With DFT-LDA, we obtain for Co3NiSi8 [R-3m] (-2% axial strain in the [1-100] direction) a volume of 12.2 Å³ per atom.